Calculated properties

Calculations on an In atom (neighbours O at 2.05, 2.13, 2.13, 2.22 and 2.29 Å; nearest metal Ga at 3.27 Å; 2.25 Å from the defect) at an O vacancy (charge +1; the missing O was bonded to 4 In; nearest metals In at 2.2 Å, In at 2.3 Å, In at 2.3 Å, In at 2.4 Å and In at 3.6 Å) in amorphous In-Ga-O with In:Ga = 3:1 with r2SCAN meta-GGA (remark: a learned potential made the glass; it may ionize in a larger cell; this form is never the stable one in HSE06) yield a spin-up minus spin-down s-electron count in the atomic PAW sphere of 0.018 electrons, a p spin population ρ_p inside the atom's PAW sphere of 0.013 electrons and a d contribution to the atomic spin moment inside the PAW sphere of 0.006 electrons.
With HSE06 on r2SCAN geometries, we obtain for an H atom (neighbours Zn at 1.70 Å (which has 4 O), In at 1.82 Å (4 O); nearest O at 2.44 and 2.82 Å) at an O vacancy holding one H (charge 0; as H on metal; the missing O was bonded to 2 In, 1 Ga and 1 Zn; nearest metals In at 1.6 Å, Ga at 2.3 Å, Zn at 2.3 Å, In at 2.4 Å and Ga at 3.4 Å) in melt-quenched amorphous InGaZnO4 (quench rate 3 K/ps) (remark: a learned potential made the glass; it may ionize in a larger cell; this form is never the stable one in HSE06) a spin-up minus spin-down s-electron count in the atomic PAW sphere of 0.024 electrons.
With HSE06 on r2SCAN geometries, we obtain for a Zn atom (neighbours O at 1.91, 1.99, 2.19, 2.22 and 2.39 Å; H at 2.02 Å; nearest metal Ga at 2.83 Å; 2.02 Å from the defect) at interstitial H (charge 0; as H on metal; nearest metals Zn at 1.7 Å, Zn at 2.0 Å, Zn at 3.0 Å, Zn at 3.2 Å and In at 3.3 Å) in amorphous 1:1:4 indium-gallium-zinc oxide (remark: a learned potential made the glass; the structure isn't a minimum in HSE06; this form is never the stable one in HSE06) a spin-up minus spin-down s-electron count in the atomic PAW sphere of -0.007 electrons, a p spin population ρ_p inside the atom's PAW sphere of 0.001 electrons and a d contribution to the atomic spin moment inside the PAW sphere of 0.027 electrons.
Calculations on a Zn atom (neighbours O at 1.92, 1.97, 2.01 and 2.06 Å; nearest metal Zn at 2.76 Å; 4.6 Å from the defect) at an O vacancy (charge +1; the missing O was bonded to 1 Ga and 2 Zn; nearest metals Ga at 1.7 Å, Zn at 1.9 Å, Zn at 2.0 Å, Ga at 3.1 Å and Zn at 3.2 Å) in amorphous Ga-Zn-O with Ga:Zn = 1:5 with LAK on r2SCAN geometries (remark: a learned potential made the glass; this form is never the stable one in HSE06) yield a spin-up minus spin-down s-electron count in the atomic PAW sphere of 0.002 electrons, a p spin population ρ_p inside the atom's PAW sphere of 0.003 electrons and a d contribution to the atomic spin moment inside the PAW sphere of 0.003 electrons.